Q: What does RPBE give for the (100) surface of HoCr4Al8 (I4/mmm) (remark: on the Al side of (100), next to Cr)?
A: The RPBE activation energy for H2* dissociation is 0.05 eV and the RPBE transition-state energy for H2 dissociation is -0.27 eV.

Q: What does RPBE give for the (510) surface plane of Ti3Ni7 (C2/m, no. 12) (remark: on (510), next to Ti)?
A: The RPBE activation energy for H2* dissociation is 0.10 eV and the RPBE transition-state energy for H2 dissociation is 0.00 eV.